P solute at the Σ9(114)[1-10] STGB in fcc Rh (1.23 nm² per solute atom) was studied in RPBE (remark: the same calculation in r2SCAN missed its lab check), where its minimum segregation energy over all sites, relative to a substitutional site in bulk Rh (negative if bound) equals -0.89 eV.